Calculated properties

Within r2SCAN, a Ga atom (bonded to 4 O; 3.68 Å from the defect) at an O vacancy holding two H (charge 0; as two H on metals; the missing O was bonded to 3 Ga; nearest metals Ga at 1.7 Å, Ga at 2.1 Å, Ga at 2.9 Å, Ga at 3.2 Å and Ga at 3.5 Å) in amorphous Ga2O3 (remark: not checked against measurements; a learned potential made the glass; with the core hole its sign may differ) is found to have an initial-state Ga 1s binding-energy shift (relative to its element's mean in the defect-free film) of 0.30 eV and an initial-state Ga 1s binding-energy shift (relative to the same atom without the defect) of 0.16 eV.
a heterobilayer of PtSSe over SnS₂, stacked AbC AcB, with atomic planes S, Pt, Se from the bottom up in the upper layer (stacking notation starts at the bottom, capitals mark anions, common in-plane lattice imposed on the layers) was studied in HSE06 on r²SCAN+rVV10 geometries (remark: not checked against measurements), where its calculated band gap equals 1.84 eV.
Within HSE06//r²SCAN+rVV10, the removal of one surface atom as SiF4(g) on initially adsorbate-free 4H-SiC(11-20) bearing 11.2 adsorbed HF per nm² (simulation cell with a 1.07 nm² cross-section parallel to the surface) (remark: not checked against measurements; a rebuilt layer, which a real surface needn't reach; an upper bound) is found to have a removal energy (at the easiest site found, with any ligands taken from the surface) of 2.65 eV.
Within HISS, the Zr–vacancy complex (Zr_Si–V_O) in α-quartz SiO₂ (N↑ − N↓ equivalent to 0 μB at q = +2 and 1 μB at q = +1, higher-lying local minimum at q = +2) (remark: one charge is never the lowest (negative U); one vibration describes it poorly; such values missed their lab check) is found to have a Huang Rhys factor (charge +2, from the geometry of charge +1) of 68, an effective phonon energy (charge +2, along the +2/+1 configuration coordinate) of 55 meV, a Huang Rhys factor (charge +1, from the geometry of charge +2) of 40, an effective phonon energy (charge +1, along the +2/+1 configuration coordinate) of 31 meV and an emission width at 0 K (electron capture at charge +2) of 0.49 eV.
Within PBEsol on HSE06 geometries, the Na–Ti complex (Na_Mg–Ti_Mg) in B1 MgO (charge -1, spin 1, about C2v symmetry, nucleus: O with 5 Mg at 2.03 to 2.10 Å and 1 Ti at 2.20 Å, 2.2 Å from the atom with the most spin, mean of 2 alike) is found to have an isotropic ¹⁷O hyperfine coupling a of 1.67 MHz, an axial ¹⁷O hyperfine coupling b (A∥ = a + 2b) of 1.88 MHz, a quadrupole coupling eQVzz/h of ¹⁷O of -0.43 MHz and a net spin on the atom (in its Voronoi cell) of 0.063 electrons.
Within r²SCAN+rVV10, the etch step (*Si)SiBr3 + HBr(g) → *SiH + SiBr4(g) (HBr breaking the last Si-Si back bond) on hydrogen-terminated silicon (111) with one Si-H bond per top-layer atom (computational cell spanning 1.15 nm² in the surface plane) is found to have a length of the new Si-H bond in the product of 1.49 Å.
Within r2SCAN, an O atom (bonded to 2 Ga and 1 Zn; to 2 Ga and 2 Zn without the defect; 2.67 Å from the defect) at interstitial H (charge +1; as a hydroxyl; nearest metals Zn at 2.3 Å, Zn at 2.4 Å, Ga at 2.5 Å, Zn at 2.5 Å and Zn at 2.5 Å) in amorphous Ga-Zn oxide (Ga:Zn = 1:2) (remark: not checked against measurements; a learned potential made the glass; without the cell's charged background, about 0.2 eV higher per unit of positive charge; with the core hole its sign may differ) is found to have an initial-state O 1s binding-energy shift (relative to its element's mean in the defect-free film) of 0.40 eV and an initial-state O 1s binding-energy shift (relative to the same atom without the defect) of -0.02 eV.
Within r2SCAN, an O atom (bonded to 2 Ga and 1 Zn; 3.35 Å from the defect) at an O vacancy holding one H (charge +1; as H on metal; the missing O was bonded to 2 Ga and 2 Zn; nearest metals Ga at 1.8 Å, Ga at 2.1 Å, Zn at 2.4 Å, Zn at 2.4 Å and Zn at 3.5 Å) in a-GaZnO (Ga:Zn = 1:1) (remark: not checked against measurements; a learned potential made the glass; without the cell's charged background, about 0.2 eV higher per unit of positive charge; with the core hole its sign may differ) is found to have an initial-state O 1s binding-energy shift (relative to its element's mean in the defect-free film) of 0.33 eV and an initial-state O 1s binding-energy shift (relative to the same atom without the defect) of 0.18 eV.
monoclinic HfO₂ (P21/c) with compensating vacancies on 1.56% of the O sites and 6.25 cat.% La successively filling adjacent cation planes perpendicular to the b axis of the polar phase (Hf₃₀La₂O₆₃ cell at its equilibrium lattice parameters) was studied in r²SCAN+rVV10, where its monoclinic angle equals 98.6 degrees and its volume per cation site equals 34.76 Å³.
A surface Hf atom (bonded to 5 O, and to Cl of the adsorbate; 0.9 Å below the adsorbate-free surface's top heavy atom; Hf-O 1.93 to 2.18 Å, Hf-adsorbate Cl 2.79 Å) beside reacted Si2Cl6 (split into Cl4Si2 (on O) and 2 × Cl (on Hf)) on clean (001)-oriented monoclinic HfO₂ surface (surface coverage 0.95 nm⁻²) was studied in HSE06 ΔSCF on r²SCAN+rVV10 geometries (remark: its lab check passed, but had no case like this; the surface is metastable, as it has a lower form; its calibration, in a metal, may not carry over; other products may be lower; less sure for a transition metal in a compound), where its core-level Hf 4f7/2 binding energy (from the vacuum level of the adsorbate-free surface, calibrated to one measured line) equals 22.30 eV.
Within r²SCAN+rVV10, ZnO (wurtzite), Li content 4.17% and Sc content 4.17% of cation sites (zero stress, single Zn₄₄Li₂Sc₂O₄₈ SQS, lowest-energy unconstrained switching path found, 48 f.u. reversed) is found to have a volume per cation site (at the transition state) of 23.92 Å³, a c/a ratio (at the transition state) of 1.591 and a calculated band gap (at the transition state) of 1.35 eV.
Within r2SCAN, a V_As–H complex near the interface of Al₂O₃ with Ga-terminated GaAs(001) (distance into GaAs from interface 1: 1.7 Å (upper cation-terminated (001) face of GaAs, Al₂O₃ overlayer)) (remark: one site in one model; shallow levels aren't counted; the passivant doesn't stay bonded at the defect; includes a wider rearrangement of the stack; its depth differs with its charge) is found to have a stable charge with the Fermi level at the VBM of GaAs of 2 e and a stable charge with the Fermi level at the CBM of GaAs of 0.00 e.
Within r2SCAN, an In atom (bonded to 5 O at 2.09 to 2.18 Å) in a-InZnO (In:Zn = 1:5) (sample 5, generated by quenching, no defect introduced) (remark: such values missed their lab check, which had only other elements; a learned potential made the glass) is found to have a quadrupole coupling C_Q of ¹¹⁵In of 199 MHz and a field-gradient asymmetry η of 0.65.
gaseous GaCl2(hfac) (name: dichloro(hexafluoroacetylacetonato)gallium) was studied in G0W0@ωB97X-D3(BJ)//ωB97X-D3(BJ) (remark: not checked against measurements), where its binding energy of occupied level 26 (counted from the highest, with levels of like energy grouped) equals 25.5 eV, its binding energy of occupied level 27 (counted from the highest, with levels of like energy grouped) equals 27.2 eV, its binding energy of occupied level 28 (counted from the highest, with levels of like energy grouped) equals 27.4 eV, its binding energy of occupied level 29 (counted from the highest, with levels of like energy grouped) equals 28.0 eV, its binding energy of occupied level 30 (counted from the highest, with levels of like energy grouped) equals 28.0 eV and its binding energy of occupied level 31 (counted from the highest, with levels of like energy grouped) equals 34.1 eV.
The band of the O-H stretch of OH bonded to two Al (the higher in wavenumber of 2 such; one mode per cell) on a-Al₂O₃ with 7.2 surface OH sites per nm² (cell covering 1.1 square nanometres) was studied in r²SCAN+rVV10 (remark: such values missed their lab check in r2SCAN+rVV10; one small patch, and a learned potential made the glass), where its harmonic wavenumber equals 3866 cm-1, its anharmonic wavenumber (Morse estimate) equals 3680 cm-1 and its harmonic wavenumber with D in place of H equals 2816 cm-1.
Within r²SCAN+rVV10, a surface Pd atom (bonded to 9 Pd, and to Si of the adsorbate; level with the adsorbate-free surface's top heavy atom; one of 2 alike) beside reacted SiHCl3 (split into Cl3Si (on Pd) and H (on Pd)) on bare Pd(111) surface (surface coverage 0.95 nm⁻²) (remark: other products may be lower) is found to have a shortest bond length Pd-Pd of 2.73 Å, a longest bond length Pd-Pd of 2.81 Å and a bond length Pd-Si (to the adsorbate) of 2.39 Å.
Within HSE06, Y incorporated on the Hf sublattice in zircon-type HfSiO₄ (charge 0, spin 1/2, about C1 symmetry, nucleus: Si with 4 O at 1.60 to 1.66 Å, 1.66 Å from the atom with the most spin) (remark: the defect's images may have set the spin's place; the isotropic part lacks core polarization) is found to have an isotropic ²⁹Si hyperfine coupling a of 23.6 MHz and an axial ²⁹Si hyperfine coupling b (A∥ = a + 2b) of -0.84 MHz.
Within RPBE//rev-vdW-DF2, the reaction Ti(CH3)Cl3* → TiCl3* + CH3* on Al-terminated γ-TiAl(110) precovered with 8.8 Cl per nm² (1.37 nm² cell) (remark: the layer has a lower arrangement that the search missed; the surface itself rearranges; counts from the reactant's rearranged layer; the top may be too high, as its layer is in a higher form than the reactant's; the search may have missed a lower arrangement of the layer; may include a further rebuilding of the surface; the layer is metastable; no saddle, and the path may rise further) is found to have an energy of the proposed path's top relative to the gas-phase reactant of 3.76 eV.
Within rev-vdW-DF2, the reaction CH3C(CH3)OH* → CH3C(CH3)O* + H* on Pt(111) (remark: not checked against measurements) is found to have a reaction energy (each species adsorbed separately) of 0.14 eV.
the elementary step HCOOH* → CHOH* + O* on CH₂CHCH₂-covered Ir(111) with 2.9 preadsorbed CH₂CHCH₂ per nm² (1.03 nm² of surface per periodic cell) was studied in harmonic transition-state theory on optB88-vdW//rev-vdW-DF2 (remark: the same calculation in rev-vdW-DF2 missed its lab check on clean surfaces' barriers; any barrier to entering the layer is left out), where its log10 of the reaction probability per collision from the gas (300 °C, if the layer doesn't block it) equals -7.5.
a near-interface Ga vacancy, SiO₂ on (1-100) GaN (6.2 Å into the GaN from interface 2, site bonded to 4 N) was studied in HSE06 (remark: one site in one model), where its net spin moment (charge state 0) equals 3 μB, its shortest distance across the vacancy, N-N (charge state 0) equals 3.42 Å and its largest Hirshfeld spin of one atom, on N (charge state 0) equals 0.65 μB.
Within HSE06 on r²SCAN geometries, an O atom (bonded to 1 In and 3 Zn at 1.95 to 2.09 Å) in amorphous 1:3:6 indium-gallium-zinc oxide (sample 6, generated by quenching, no defect introduced) (remark: such values missed their lab check; a learned potential made the glass) is found to have a quadrupole coupling C_Q of ¹⁷O of -3.02 MHz.
The reaction Ti-O + H2 → Ti-H + H-O of one molecule with one Ti-O bond in vitreous SrTiO₃ (at one 1.98 Å bond picked for a low transition state, with the attacked Ti bonded to 5 O, and the leaving O to 3 Ti and 1 Sr at angles of 96°, 107° and 156° to the bond, with the molecule beside it, before it reacts) was studied in r²SCAN+rVV10 (remark: a learned potential made the glass; other bonds change too), where its Bader charge of the attacked Ti equals 2.22 e, its Bader charge of the leaving O equals -1.27 e, its Bader charge of the molecule's attacking H equals 0.03 e and its Bader charge of the transferred H equals -0.07 e.
Within r2SCAN, Ag diffusing interstitially in wurtzite BeO (P6₃mc) (path: the lowest for long-range travel within one plane, charge 0) (remark: a rival form or path lies close; the supercell may bias an open shell's anisotropy; not checked against measurements) is found to have a slope of the migration barrier with tensile biaxial strain in the (001) plane of -117 meV/%, a slope of the migration barrier with tensile strain under uniaxial stress along [100] (minimum over orientations) of -100 meV/% and a slope of the migration barrier with tensile strain under uniaxial stress along [100] (maximum over orientations) of 15 meV/%.